Simulation summary

crystal, system, method, effective coordination number of chlorine, average first-shell bond length of Cl [Å]
tetragonal P42/nmc ZrO₂ co-doped with Al on 3.12% of cation sites and Cl on 1.56% of anion sites, "stress-free, one quasi-random Zr31AlO63Cl cell", r²SCAN+rVV10, 3.4, 2.494